DFT results

[r2SCAN+rVV10] Mg2CdS3 (space group P-3m1): volume = 18.4 Å³ per atom
[Boltzmann equation in r2SCAN] alpha-BeO: share of the lattice thermal conductivity that is tunnelling between modes at 300 K by the Boltzmann equation in r2SCAN = 0.03 %, ratio of the lattice thermal conductivity in r2SCAN at 300 K in the best direction to that in the worst = 1.01, lattice thermal conductivity in r2SCAN at 300 K in the worst direction = 377.05 W/(m K), mean width of the phonons, as a share of their frequency, in r2SCAN at 300 K = 0.2 %, mean lattice thermal conductivity at 300 K by the Boltzmann equation in r2SCAN = 379.65 W/(m K) [lab value: thermal conductivity = 250 W/(m K) (wurtzite, ceramic)]